{"formula": "Si-terminated NbSi2(10-12) surface with one Si atom at 1.9 Å depth replaced by Al", "xc": "rev-vdW-DF2", "remark": "this method missed its lab check on pure metals", "energy to replace one silicon atom with aluminum using the elemental solids as reservoirs [eV]": 0.57, "impurity segregation energy, E(this site) − E(same site type 4.1 Å deep) [eV]": 0.22}
{"formula": "(112) slab of tetragonal WSi2 with one Ti atom substituted at the W site 5.1 Å below its Si-terminated surface", "xc": "r²SCAN+rVV10 on rescaled rev-vdW-DF2 geometries", "remark": "the same calculation in rev-vdW-DF2 missed its lab check on pure metals", "energy to replace one tungsten atom with titanium using the elemental solids as reservoirs [eV]": -0.23}
{"formula": "Al-terminated Al3Ti(110) surface with one Al atom at 4.0 Å depth replaced by Br", "xc": "RPBE on rescaled rev-vdW-DF2 geometries", "remark": "the same calculation in rev-vdW-DF2 missed its lab check on pure metals", "substitution energy ΔE_sub (Br source: HBr gas minus 0.5 H2, Al sink: solid Al) [eV]": 2.40}
{"formula": "single Si antisite atom on the Ta sublattice, 4.2 Å beneath the Si-terminated (10-12) surface of TaSi2", "xc": "r²SCAN+rVV10 on rescaled rev-vdW-DF2 geometries", "remark": "the same calculation in rev-vdW-DF2 missed its lab check on pure metals", "energy to replace one tantalum atom with silicon using the elemental solids as reservoirs [eV]": 4.38}
{"formula": "N in place of one Ir atom 0.3 Å below the Al/Ir-terminated IrAl(110) surface", "case": "N relaxes off the site", "xc": "r²SCAN+rVV10 on rescaled rev-vdW-DF2 geometries", "remark": "the same calculation in rev-vdW-DF2 missed its lab check on pure metals", "formation energy of substitutional N at the Ir site relative to NH3(g) − 3/2 H2(g) and Ir(s) [eV]": 3.19, "impurity segregation energy, E(this site) − E(same site type 4.4 Å deep) [eV]": -0.95}
{"formula": "I_W in W(110) (site depth 2.2 Å)", "xc": "rev-vdW-DF2", "remark": "this method missed its lab check on pure metals", "substitution energy ΔE_sub (I source: HI gas minus 0.5 H2, W sink: solid W) [eV]": 4.82, "impurity segregation energy, E(this site) − E(same site type 4.4 Å deep) [eV]": 0.22}
{"formula": "Ge_Ir in Ir(100) (site depth 3.8 Å)", "xc": "rev-vdW-DF2", "remark": "this method missed its lab check on pure metals; the real surface reconstructs, unlike this one", "energy to replace one iridium atom with germanium using the elemental solids as reservoirs [eV]": 0.59}
{"formula": "substitutional H on one Si site 4.4 Å below the Si-terminated C54-TiSi2(111) surface", "case": "axes a < b < c, H sits at the side of the vacancy, whose formation is included", "xc": "rev-vdW-DF2", "remark": "this method missed its lab check on pure metals; the clean surface is partly reconstructed", "substitution energy (H taken from gaseous ½ H2, Si returned to solid Si) [eV]": 1.87}
{"formula": "Si-terminated PtSi(011) surface with one Si atom at 5.1 Å depth replaced by Cl", "case": "crystal axes b, a, c in order of increasing length", "xc": "rev-vdW-DF2", "remark": "this method missed its lab check on pure metals", "substitution energy ΔE_sub (Cl source: HCl gas minus 0.5 H2, Si sink: solid Si) [eV]": 3.01}
{"formula": "one antimony atom incorporated on the rhodium sublattice of RhAl at 0.2 Å below the Al/Rh-terminated (110) face", "case": "antimony relaxes away from the ideal site", "xc": "BEEF-vdW on rescaled rev-vdW-DF2 geometries", "remark": "the same calculation in rev-vdW-DF2 missed its lab check on pure metals", "formation energy of substitutional Sb at the Rh site relative to SbH3(g) − 3/2 H2(g) and Rh(s) [eV]": -0.12, "impurity segregation energy, E(this site) − E(same site type 4.3 Å deep) [eV]": -3.76}
{"formula": "In_Al in Al(111) (site depth 4.7 Å)", "xc": "BEEF-vdW on rescaled rev-vdW-DF2 geometries", "remark": "the same calculation in rev-vdW-DF2 missed its lab check on pure metals", "formation energy of substitutional In at the Al site relative to InH3(g) − 3/2 H2(g) and Al(s) [eV]": -1.10}
{"formula": "(112) slab of tetragonal MoSi2 with one Ge atom substituted at the Mo site 1.1 Å below its Si-terminated surface", "case": "germanium relaxes away from the ideal site", "xc": "rev-vdW-DF2", "remark": "this method missed its lab check on pure metals; metastable, as the impurity lies lower away from the site", "energy to replace one molybdenum atom with germanium using the elemental solids as reservoirs [eV]": 2.61, "impurity segregation energy, E(this site) − E(same site type 5.0 Å deep) [eV]": -1.78}